First-principles data

When HfCr2 [Fd-3m] is calculated with r2SCAN, the νH is 0.342, the isotropic aggregate VP is 5.279 km/s, the polycrystalline shear wave velocity is 2.588 km/s and the elastic-constant Debye temperature TD is 353.8 K.